Si0.5Ge0.5(100)-p(2×2) (clean, asymmetric-dimer model), Cl atom (bonded to Si of the surface) of reacted TiCl4 (split into Cl3Ti (on Ge and Si) and Cl (on Si)), at a coverage of 0.82/nm² | r2SCAN ΔSCF on r2SCAN+rVV10 geometries (remark: its lab check passed, but had no case like this; one random arrangement of the alloy; other products may be lower) | core-level Cl 2p3/2 binding energy (from the vacuum level of the adsorbate-free surface, calibrated to one measured line) 203.65 eV
bare Ir(111), Cl atom (bonded to W; Cl-W 2.35 Å) of intact adsorbed WCl6, coverage 0.98 per nm² | RPBE ΔSCF on r2SCAN+rVV10 geometries (remark: its lab check passed, but had no case like this; at best metastable, as a reacted form is lower; a charge-transfer final state, so the main line may lie higher) | core-level Cl 2p3/2 binding energy (from the Fermi level, calibrated to one measured line) 197.48 eV
hydroxylated m-HfO2(001) at a bridging OH coverage of 7.6 nm⁻², Cl atom (in Cl2Hf; bonded to Hf, and to Hf of the surface; accepting an H bond from O) of the adsorbed product of the step O-H* + O-HfCl3* → (O)2HfCl2* + HCl (earlier: HfCl4 binds at O-H and loses Cl as HCl), at a coverage of 0.95/nm² | HSE06 ΔSCF on r2SCAN+rVV10 geometries (remark: its lab check passed, but had no case like this; the product may have lower forms) | core-level Cl 2p3/2 binding energy (from the vacuum level of the adsorbate-free surface, calibrated to one measured line) 204.13 eV
α-cristobalite SiO2(101) with 2.4 OSiMe3 and 2.4 OH per nm², Cl atom (bonded to Ga; one of 3 alike) of intact adsorbed GaCl3, coverage 0.61 per nm² | r2SCAN ΔSCF on r2SCAN+rVV10 geometries (remark: its lab check passed, but had no case like this; one of several forms of this termination) | core-level Cl 2p3/2 binding energy (from the vacuum level of the adsorbate-free surface, calibrated to one measured line) 204.24 eV
pristine Pt(111), Cl atom (bonded to 3 Pt of the surface; one of 2 alike) of the adsorbed product of the step TiCl3* → TiCl2* + Cl* (earlier: TiCl4 dissociates at its bond to Cl), at a coverage of 0.94/nm² | PBEsol ΔSCF on r2SCAN+rVV10 geometries (remark: its lab check passed, but had no case like this; the program warned about the relaxation's electronic state; the product may have lower forms) | core-level Cl 2p3/2 binding energy (from the Fermi level, calibrated to one measured line) 198.46 eV